Calculated properties

## Cu7InO4 (P2/m, #10)
r2SCAN+rVV10 results
E_f: -0.51 eV/atom

## WTiNb2S8 (Cm, #8)
MACE-MPA-0 (machine-learned potential) results
E_f: -0.74 eV/atom

## CrZrN2 (P-3m1, #164)
MACE-MPA-0 (machine-learned potential) results
remark: not the ground state
E_f: -0.78 eV/atom

## Al8TaTi3 (Imm2, #44)
vdW-DF-C09 results
remark: doubtful: it includes the strain energy of another functional's geometry
E_f: -0.37 eV/atom

## Ge2Si3 (Cm)
PET-MAD-S 1.6 (machine-learned potential) results
E_f: 0.00 eV/atom

## ZrHf2SiO8 (Pm)
PBEsol results
E_f: -3.29 eV/atom

## CoMo3BC2 (Cmcm, #63)
PBE results
E_f: 0.05 eV/atom

## Ba2C (R-3m, #166)
PET-OMAD-S (machine-learned potential) results
remark: doubtful: it includes the strain energy of another functional's geometry
E_f: 0.55 eV/atom

## Hf2NbTiO8 (P-42m)
r2SCAN+rVV10 results
remark: doubtful: it includes the strain energy of another functional's geometry
E_f: -3.50 eV/atom

## SbScS2Te (Imm2, #44)
PBE results
E_f: -0.70 eV/atom

## Hf2LaKO6 (P4/mmm, #123)
r2SCAN+rVV10 results
remark: doubtful: it includes the strain energy of another functional's geometry
E_f: -3.70 eV/atom

## Al2Pt2Co (Imm2, #44)
PBE results
E_f: -0.49 eV/atom

## Zn3Pb3TeS2Se3 (P31m, #157)
LDA results
E_f: -0.40 eV/atom

## NiNa3K2O4 (Pmn2_1, #31)
PBE+U results
E_f: -1.40 eV/atom

## In3As2Sb (Cm, #8)
PET-OMAD-S (machine-learned potential) results
E_f: -0.14 eV/atom

## SiGe (P6_3/mmc, #194)
rSCAN results
E_f: 0.47 eV/atom

## CeAuSn (P63mc)
r2SCAN results
remark: doubtful: it includes the strain energy of another functional's geometry
E_f: -0.85 eV/atom

## NbNaO2 (P6_3/mmc, #194)
PBE results
E_f: -2.24 eV/atom

## rocksalt SrO (Fm-3m, #225)
LDA results
E_f: -3.11 eV/atom
lab value: formation enthalpy = -592 kJ/mol (NaCl type, 298 K)

## Zr3HfO8 (P-42m, #111)
PBE results
E_f: -3.42 eV/atom

## ReNbTe4 (P-6m2, #187)
PET-OMat-S (machine-learned potential) results
remark: doubtful: it includes the strain energy of another functional's geometry
E_f: -0.14 eV/atom

## GeSb2S4 (R-3m)
rVV10 results
E_f: -0.12 eV/atom

## Co6Fe5TiDy (Imm2, #44)
PBE results
E_f: -0.13 eV/atom

## In2CuAgNi4 (Pm, #6)
r2SCAN results
remark: doubtful: it includes the strain energy of another functional's geometry
E_f: 0.01 eV/atom

## Ti2VGeSi5 (I4mm, #107)
PET-OMat-S (machine-learned potential) results
E_f: -0.33 eV/atom

## Cu2Pb3CdO6 (P4mm, #99)
rev-vdW-DF2 results
E_f: -0.94 eV/atom

## GeZr3O8 (C222, #21)
PBEsol results
remark: doubtful: it includes the strain energy of another functional's geometry
E_f: -3.02 eV/atom

## ReV3 (P4/mmm, #123)
rSCAN results
E_f: -0.30 eV/atom

## Ni3Co3FeHf (P4mm, #99)
PBEsol results
remark: doubtful: it includes the strain energy of another functional's geometry
E_f: -0.17 eV/atom

## Nb2CGa MAX phase (P63/mmc)
SevenNet-0 (machine-learned potential) results
E_f: -0.55 eV/atom

## SbNbAs2Cl2 (P3m1, #156)
vdW-DF-C09 results
remark: doubtful: it includes the strain energy of another functional's geometry
E_f: -0.50 eV/atom

## Pb3Zr3C4Ge2 (P3m1, #156)
LDA results
remark: doubtful: it includes the strain energy of another functional's geometry
E_f: 0.53 eV/atom